formula	space group	case	theory	mean distance to the nearest neighbour [Å]	distance between the film's outermost nuclei [Å]	shortest distance between two atoms [Å]
Sr-Zn-Al compound Sr2ZnAl3	Cm, monoclinic	(010) slab, 11.7 Å thick	DFT (r2SCAN)	2.877	9.891	2.646